First-principles data

When decohesion at a (100) layer of indium atoms substituting for silicon in Si (Fd-3m, cubic) (In areal density 1.69 nm⁻², i.e. 1 per 4 in-plane primitive cells, uncharged cell, interlayer spacing 1.36 Å at the cut) is calculated with PBEsol on rescaled r2SCAN geometries (remark: not checked against measurements; may be of another magnetic state), the change in rigid work of separation per In atom relative to the pure crystal is -1.89 eV, the σ_max of the rigid traction–separation curve (estimated at the r²SCAN peak position) is 26.7 GPa and the relative change in maximum cleavage stress with respect to the pristine crystal, estimated at the separation where the r²SCAN traction peaks is -11.3 %.